Calculated properties

| Crystal | Symmetry | System | Method | Remark | Surface energy [J/m²] | measured |
|---|---|---|---|---|---|---|
| RbReO4 | I41/a | (001) surface, 9.7 Å film | AM05 | - | 0.12 | - |
| LaPdCuSn₂ | P4/nmm, no. 129 | (100)-oriented surface, 4.5 Å thick film | rev-vdW-DF2 | doubtful: it includes the strain energy of another functional's geometry | 0.99 | - |
| Hf2TiGe2 | P4/mbm | (101) surface, 9.8 Å film | SevenNet-l3i5 (machine-learned potential) | - | 1.84 | - |
| TiMnSb | Pnma | (010) surface, 5.7 Å film | DFT-r2SCAN | doubtful | 1.19 | - |
| Rh5Cu | P4/mmm | (110) surface, 3.8 Å film | DFT-HSE06 | doubtful: it includes the strain energy of another functional's geometry | 2.50 | - |
| Ta₂AlC | R3m, no. 160 | (112̄0)-oriented surface, 7.7 Å thick film | DFT-r2SCAN | - | 2.97 | - |
| Ti₃Ga | Pmmn, no. 59 | (100)-oriented surface, 4.6 Å thick film | DFT-PBEsol | - | 2.04 | - |
| Sr₂Sn₃O₈ | C2/m, no. 12 | (110)-oriented surface, 16.7 Å thick film | DFT-HSE06 | - | 1.02 | - |
| MgWRh₂ | P4/mmm, no. 123 | (110)-oriented surface, 6.1 Å thick film | DFT-HSE06 | doubtful: it includes the strain energy of another functional's geometry | 2.16 | - |
| fcc cobalt metal | - | (110)-oriented surface, 11.0 Å thick film | DFT-PBEsol | - | 2.90 | Co (Fm-3m): mean surface energy 1.95 J/m² (solid-vapour, near melting point) |
| PbSnPo2 | R-3m | (11-20) surface, 6.9 Å film | DFT-HSE06 | doubtful: it includes the strain energy of another functional's geometry | 0.41 | - |
| ordered Mg₀.₅Zn₀.₅Ag | Fm3̄m, no. 225 | (110)-oriented surface, 11.3 Å thick film | r2SCAN+SOC | doubtful: it includes the strain energy of another functional's geometry | 0.97 | - |
| La₃CuO₆ | P2/m, no. 10 | (110)-oriented surface, 9.5 Å thick film | r2SCAN+D3(BJ)-ATM | - | 0.94 | - |
| ZrAu₃ | Pmmn, no. 59 | (100)-oriented surface, 4.8 Å thick film | EAM (force field) | - | 0.99 | - |
| ordered Mg₀.₅Zn₀.₅S | I4̄2d, no. 122 | (110)-oriented surface, 5.9 Å thick film | r2SCAN+D4 | - | 0.73 | - |
| SrZrO₃ (strontium zirconium trioxide) | C2/c, no. 15 | (001)-oriented surface, 11.1 Å thick film | optB86b-vdW | doubtful: it includes the strain energy of another functional's geometry | 1.14 | - |
| CoPt₂ | P6̄2m, no. 189 | (101̄0)-oriented surface, 18.9 Å thick film | DFT-r2SCAN | - | 1.78 | - |
| NaGaAs | C2/m, no. 12 | (001)-oriented surface, 7.1 Å thick film | DFT-r2SCAN | - | 0.24 | - |
| ThPt₂ | I4/mmm, no. 139 | (001)-oriented surface, 7.2 Å thick film | DFT-r2SCAN | - | 1.18 | - |
| SnO₂ (tin(IV) oxide) | Pnma, no. 62 | (001)-oriented surface, 11.3 Å thick film | DFT-r2SCAN | - | 0.85 | - |
| Cu₆Zn | R3̄, no. 148 | (101̄1)-oriented surface, 12.7 Å thick film | WC | doubtful: it includes the strain energy of another functional's geometry | 1.92 | - |
| NaO3 | Imm2 | (010) surface, 10.8 Å film | DFT-HSE06 | doubtful: it includes the strain energy of another functional's geometry | 0.53 | - |
| ordered HfTa₀.₅Nb₀.₅O₄ | Cmm2, no. 35 | (010)-oriented surface, 10.2 Å thick film | DFT-HSE06 | doubtful: it includes the strain energy of another functional's geometry | 0.77 | - |
| Pd₆Ge₂S | P6̄2m, no. 189 | (101̄0)-oriented surface, 17.9 Å thick film | PET-OMat-S (machine-learned potential) | - | 1.19 | - |